{"compound": "PbMgCd2Zn2Se6", "space_group": "Cm", "method": "HISS", "remark": "doubtful", "hole effective mass mh* harmonically averaged over directions [m_0]": 1.445}
{"compound": "Zn3Se2Te", "space_group": "#25", "method": "r²SCAN", "hole effective mass mh* harmonically averaged over directions [m_0]": 0.281}
{"compound": "MgAg2GeS4", "space_group": "#111", "method": "MVS", "hole effective mass mh* harmonically averaged over directions [m_0]": 1.480}
{"compound": "CsRb3K2Tl2Te4", "space_group": "#6", "method": "PBEsol", "hole effective mass mh* harmonically averaged over directions [m_0]": 7.945, "VRH shear modulus G [GPa]": 4.02, "Hill-averaged Young's modulus [GPa]": 10.81, "ν (Hill average)": 0.345, "polycrystalline P-wave velocity [km s⁻¹]": 1.998}
{"compound": "TiRhAs", "space_group": "#216", "method": "OFR2", "hole effective mass mh* harmonically averaged over directions [m_0]": 0.567}
{"compound": "K2CaI3Br", "space_group": "Cm", "method": "PBEsol", "hole effective mass mh* harmonically averaged over directions [m_0]": 1.259, "VRH shear modulus G [GPa]": 7.51, "Hill-averaged Young's modulus [GPa]": 19.24, "highest Γ-point phonon frequency of the simulation cell [cm⁻¹]": 189.7, "mixing energy relative to K2CaBr4 and K2CaI4 in the C2/m structure [meV atom⁻¹]": -1.234, "ν (Hill average)": 0.280}
{"compound": "K2CaGeO4", "space_group": "#82", "method": "BEEF-vdW", "remark": "doubtful", "hole effective mass mh* harmonically averaged over directions [m_0]": 5.116}
{"compound": "Ti2Pt2InSb", "space_group": "I-42d", "method": "r²SCAN", "hole effective mass mh* harmonically averaged over directions [m_0]": 0.755}
{"compound": "Cs2ZnCl2Br2", "space_group": "I4/mmm", "method": "WC", "remark": "doubtful", "hole effective mass mh* harmonically averaged over directions [m_0]": 2.034}
{"compound": "Ba2FeSbO6", "space_group": "#225", "method": "HSE06", "remark": "not the ground state; doubtful", "hole effective mass mh* harmonically averaged over directions [m_0]": 0.621}
{"compound": "CuAuAl2S4", "space_group": "#82", "method": "PBEsol", "hole effective mass mh* harmonically averaged over directions [m_0]": 0.702, "VRH shear modulus G [GPa]": 22.85, "Hill-averaged Young's modulus [GPa]": 63.11, "highest Γ-point phonon frequency of the simulation cell [cm⁻¹]": 449.8, "ν (Hill average)": 0.381, "polycrystalline P-wave velocity [km s⁻¹]": 4.976}
{"compound": "Y2Se2Te", "space_group": "#164", "method": "r²SCAN", "hole effective mass mh* harmonically averaged over directions [m_0]": 0.323}
{"compound": "KCuS", "space_group": "#63", "method": "PBEsol", "remark": "doubtful", "hole effective mass mh* harmonically averaged over directions [m_0]": 1.127}
{"compound": "ZnCdSi2P3As", "space_group": "#1", "method": "HSE06", "hole effective mass mh* harmonically averaged over directions [m_0]": 0.296, "VRH shear modulus G [GPa]": 47.42, "Hill-averaged Young's modulus [GPa]": 119.5, "highest Γ-point phonon frequency of the simulation cell [cm⁻¹]": 491.8, "mixing energy relative to Zn2Si2P3As and Cd2Si2P3As in the C2 structure [meV atom⁻¹]": 10.85, "ν (Hill average)": 0.260}
{"compound": "IrInS", "space_group": "Pmn21", "method": "r²SCAN", "hole effective mass mh* harmonically averaged over directions [m_0]": 0.567}
{"compound": "InAl4N5", "space_group": "R-3m", "method": "PBEsol", "hole effective mass mh* harmonically averaged over directions [m_0]": 0.644, "VRH shear modulus G [GPa]": 178.0, "Hill-averaged Young's modulus [GPa]": 428.9, "elastic constant C11 [GPa]": 515.7, "elastic constant C12 [GPa]": 128.8}
{"compound": "Rb3SeO4H", "space_group": "P-43m", "method": "r²SCAN", "hole effective mass mh* harmonically averaged over directions [m_0]": 1.020}
{"compound": "Sr3CdS4", "space_group": "#221", "method": "mBEEF", "remark": "doubtful", "hole effective mass mh* harmonically averaged over directions [m_0]": 0.776}
{"compound": "Ga2AlInAs3Sb", "space_group": "Cm", "method": "LDA", "remark": "doubtful: the gap is so narrow that the bands may be inverted", "hole effective mass mh* harmonically averaged over directions [m_0]": 0.054}
{"compound": "BiNbO4", "space_group": "#13", "method": "PBEsol", "hole effective mass mh* harmonically averaged over directions [m_0]": 0.887, "VRH shear modulus G [GPa]": 55.54, "Hill-averaged Young's modulus [GPa]": 146.6, "ν (Hill average)": 0.320, "polycrystalline P-wave velocity [km s⁻¹]": 5.202}
{"compound": "MgZnAsI", "space_group": "#166", "method": "r2SCAN+D3(BJ)", "hole effective mass mh* harmonically averaged over directions [m_0]": 0.285}
{"compound": "CoPS", "space_group": "#31", "method": "MS2", "hole effective mass mh* harmonically averaged over directions [m_0]": 0.391}
{"compound": "K2FeGeTe4", "space_group": "I-42m", "method": "r²SCAN", "remark": "doubtful: the gap is so narrow that the bands may be inverted", "hole effective mass mh* harmonically averaged over directions [m_0]": 0.560}
{"compound": "BeAg2SiS4", "space_group": "#82", "method": "r²SCAN", "hole effective mass mh* harmonically averaged over directions [m_0]": 0.944}
{"compound": "Ba2SrCaO8", "space_group": "Immm", "method": "HLE17", "remark": "doubtful", "hole effective mass mh* harmonically averaged over directions [m_0]": 3.199}
{"compound": "K2HfI6", "space_group": "#148", "method": "r2SCAN+D3(BJ)", "hole effective mass mh* harmonically averaged over directions [m_0]": 0.601}
{"compound": "Cd3Zn2SeSTe3", "space_group": "#8", "method": "r²SCAN", "hole effective mass mh* harmonically averaged over directions [m_0]": 0.249}
{"compound": "Ti2CN4", "space_group": "#164", "method": "vdW-DF", "hole effective mass mh* harmonically averaged over directions [m_0]": 1.485}
{"compound": "Mg5SSe4", "space_group": "R3m", "method": "PBEsol", "hole effective mass mh* harmonically averaged over directions [m_0]": 0.610, "VRH shear modulus G [GPa]": 15.53, "Hill-averaged Young's modulus [GPa]": 42.15, "elastic constant C11 [GPa]": 75.24, "elastic constant C12 [GPa]": 38.52}
{"compound": "ZnPInS4", "space_group": "#74", "method": "PBEsol", "hole effective mass mh* harmonically averaged over directions [m_0]": 0.679, "VRH shear modulus G [GPa]": 30.32, "Hill-averaged Young's modulus [GPa]": 80.48, "ν (Hill average)": 0.327, "polycrystalline P-wave velocity [km s⁻¹]": 5.373}
{"compound": "Sc2In2Se5S", "space_group": "#8", "method": "r2SCAN+D3(BJ)", "hole effective mass mh* harmonically averaged over directions [m_0]": 0.451, "VRH shear modulus G [GPa]": 17.58, "Hill-averaged Young's modulus [GPa]": 45.35, "ν (Hill average)": 0.290}
{"compound": "CaIn2O4", "space_group": "#11", "method": "LMBJ", "remark": "doubtful", "hole effective mass mh* harmonically averaged over directions [m_0]": 2.381}